{"formula": "adlayer of dmap on Al/Cu-terminated θ-CuAl2(101)", "case": "1.88 nm² cell, dmap: 1-dimethylamino-2-propoxide", "xc": "r²SCAN+rVV10//rev-vdW-DF2", "remark": "not checked against measurements; the surface itself rearranges; a forced packing, past saturation", "average formation energy per adsorbate at a coverage of 4.8 nm⁻², relative to gas-phase CH4, H2O, NH3 and H2 [eV]": 4.08}
{"formula": "clean α-Al2O3(1-102) surface", "case": "ordered monolayer of the thiol C12H26S (R-SH → RS* + H*, R = dodecyl, H* on a surface anion)", "xc": "rev-vdW-DF2", "remark": "not checked against measurements; a small difference, which magnifies errors", "reaction energy per additional molecule as coverage goes from 2.74 to 4.11 nm⁻² (negative if favourable) [eV]": -2.8}
{"formula": "one Si atom on free-standing graphene with a trivacancy", "xc": "r²SCAN+rVV10", "remark": "r2SCAN+rVV10 missed the one such barrier measured; bonds of the sheet break open; the top is no saddle, but the path's highest minimum", "relative energy ΔE at the permeation TS (vs. free atom) [eV]": -8.07, "penetration TS energy referenced to an adatom on the defect-free sheet [eV]": -7.50}
{"formula": "the reaction CCHN* → CHC* + N* on Co/Si-terminated CoSi2(110)", "xc": "rev-vdW-DF2", "remark": "not checked against measurements", "reaction energy relative to isolated adsorbed species, without coadsorbate interactions [eV]": 0.66}
{"formula": "a free-standing (-111) film of 8 cation layers cut from monoclinic (P21/c) Hf0.5Zr0.5O2", "case": "Hf and Zr in alternate planes, with 4 × (O replaced by 2 F) on each face per 44 Å² cell", "xc": "r²SCAN on r²SCAN+rVV10 geometries", "remark": "not checked against measurements", "absolute electrostatic potential energy difference between the vacuum regions on either side of the slab [eV]": 0.01}
{"formula": "titanium grain-boundary diffusion along the CSL Σ5 (310)[001] symmetric tilt boundary in face-centred cubic iridium", "xc": "RPBE", "remark": "the same calculation in r2SCAN missed its lab check; may depend on the cell's width", "migration energy of the Ti interstitial or interstitialcy along [1-30] [eV]": 0.98}
{"formula": "GaP", "case": "Mg–vacancy complex (Mg_Ga–V_P), ground-state configuration in each charge state", "xc": "DD-r²SCAN", "remark": "not checked against measurements", "transition level ε(−/2−) measured from the VBM [eV]": 1.66, "pressure coefficient of the (-1/-2) charge transition level with respect to the valence band edge [meV/GPa]": -16, "shift per unit pressure of the (-1/-2) trap depth measured from the conduction band edge, EC − ET [meV/GPa]": -1}
{"formula": "wet-etch step in which HF in water breaks the Ga-As bond of the GaAs cluster model Ga(OH)2(H2O)-AsH2", "case": "1 M etchant, 4 more waters treated explicitly, bond from the metal to the incoming group forms first", "xc": "LC-ωPBE-D3(BJ)/SMD//B3LYP-D4", "remark": "this method missed its lab check; includes the metal's uptake of water; the metal may hold too few waters", "ΔGRC relative to isolated reactants (T = 25 °C) [kJ mol⁻¹]": -5.4, "Gibbs energy of activation Δ‡G for TS1 measured from the isolated reactants (formation of the Ga-F bond, 25 °C) [kJ mol⁻¹]": 27.2, "Gibbs free energy of the first intermediate (bond intact, new non-water ligand on the metal) relative to the separated reactants at 25 °C [kJ mol⁻¹]": -28.2, "Gibbs free energy change from the isolated reactants to the second transition state (hydrogen transfer) at 25 °C [kJ mol⁻¹]": 35.9, "free energy of intermediate 2, with the bond unbroken and a new non-aqua ligand on the metal centre, relative to the isolated reactants at 25 °C [kJ mol⁻¹]": -1.0, "Gibbs free energy of the product complex relative to the separated reactants at 25 °C [kJ mol⁻¹]": -16.2}
{"formula": "hydroxylated (-111) surface of monoclinic HfO2 (2.3 terminal OH/nm², 2.3 bridging OH/nm², 2.3 H2O/nm²)", "case": "C atom (bonded to O and 2 C; one of 2 alike) of intact adsorbed acetylacetone (enol), adsorption density 0.76 nm⁻²", "xc": "HSE06 ΔSCF on r²SCAN+rVV10 geometries", "remark": "not checked against measurements; at best metastable, as a reacted form is lower; less sure, as electrons probably drifted into a level that the hole pulls down", "C 1s XPS chemical shift vs. C bonded to O and 2 C in gaseous acetylacetone, C–O 1.25 Å, C–C 1.43–1.50 Å [eV]": 0.12}
{"formula": "formation of AlH(CH2)(CH3) and HBr from AlH(CH3)2 and a free Br atom via gas-phase abstraction", "xc": "transition-state theory with Eckart tunneling on ωB97M-V//ωB97X-D3(BJ)", "remark": "the pair may be trapped as a complex", "log10(k∞/cm³ molecule⁻¹ s⁻¹) at 100 °C": -16.7, "log10(k∞/cm³ molecule⁻¹ s⁻¹) at 200 °C": -15.5, "log10(k∞/cm³ molecule⁻¹ s⁻¹) at 300 °C": -14.6, "log10(k∞/cm³ molecule⁻¹ s⁻¹) at 400 °C": -13.9}
{"formula": "transition state 2 for aqueous-phase rupture of the In–O bond by HF plus H3O⁺ in an In(OH)F(H2O)-OIn(OH)2(H2O) cluster representing In2O3", "case": "3 further explicit waters, etchant at 1 mol/L, its parts already together, a path on which the metal first binds the new group; at this point: In-O forms and In-O breaks", "xc": "B3LYP-D4/C-PCM", "remark": "a structure keeps a stray imaginary mode", "internuclear distance of the scissile In–O bond to the leaving group [Å]": 2.883, "absolute value of the imaginary frequency [cm^-1]": 77, "d(In–O) of the forming bond [Å]": 2.296, "angle between the incoming and leaving groups at the reaction center [°]": 57}
{"formula": "gas-phase formation of WH3Br2 and HBr from WH2Br3 and H2 by protonolysis", "xc": "transition-state theory with Eckart tunneling on PW6B95-D3(BJ)//ωB97X-D3(BJ)", "remark": "the same calculation in ωB97M-V missed its lab check on rates; strong spin-orbit coupling is left out", "log10(k∞/cm³ molecule⁻¹ s⁻¹) at 100 °C": -27.3, "log10(k∞/cm³ molecule⁻¹ s⁻¹) at 200 °C": -24.1, "log10(k∞/cm³ molecule⁻¹ s⁻¹) at 300 °C": -22.0, "log10(k∞/cm³ molecule⁻¹ s⁻¹) at 400 °C": -20.5}
{"formula": "amorphous Ga-Zn oxide (Ga:Zn = 1:5)", "case": "Zn atom (bonded to 4 O; 2.75 Å from the defect) at an O vacancy holding one H (charge +1; as H on metal; the missing O was bonded to 1 Ga and 2 Zn; nearest metals Zn at 1.7 Å, Zn at 1.9 Å, Ga at 2.4 Å, Zn at 2.8 Å and Zn at 2.8 Å)", "xc": "DFT-r2SCAN", "remark": "not checked against measurements; a learned potential made the glass; without the cell's charged background, about 0.2 eV higher per unit of positive charge; with the core hole its sign may differ", "ΔEB(Zn 1s, initial state) with respect to the pristine-film Zn average [eV]": -0.13, "initial-state ΔBE(Zn 1s) vs. the same atom without the defect [eV]": 0.18}
{"formula": "the aqueous cleavage of the Si-O bond of SiF3-OSi(CH3)3 (a cluster model of a silylated oxide or low-k film) by water", "case": "3 further explicit waters, in pure water, associative path", "xc": "r²SCAN-D4/SMD//B3LYP-D4", "remark": "this method missed its lab check; the change with temperature is unreliable", "base-10 logarithm of the per-bond Eyring rate (s⁻¹) in neat water at 80 °C": 5.8, "base-10 logarithm of the per-bond Eyring rate (s⁻¹) in neat water at 160 °C": 5.5}
{"formula": "AlN", "case": "Hf–vacancy complex (Hf_Al–V_N), charge -1, spin 1/2, about C1 symmetry, nucleus: Al with 4 N at 1.87 to 1.90 Å, 5.3 Å from the atom with the most spin", "xc": "DD-PBE0 on HSE06 geometries", "²⁷Al quadrupolar coupling constant [MHz]": -2.43, "N↑ − N↓ in the atom's Voronoi cell [electrons]": 0.010}
{"formula": "amorphous oxide with a metal composition of In:Ga:Zn = 1:4:1", "case": "O atom (bonded to 2 Ga and 1 Zn; 2.66 Å from the defect) at an O vacancy (charge 0; the missing O was bonded to 2 Ga and 1 Zn; nearest metals Ga at 1.6 Å, Zn at 1.7 Å, Ga at 2.2 Å, Ga at 2.6 Å and In at 3.3 Å)", "xc": "LAK on r²SCAN geometries", "remark": "such values missed their lab check; a learned potential made the glass", "C_Q (e²qQ/h) of ¹⁷O [MHz]": 5.24}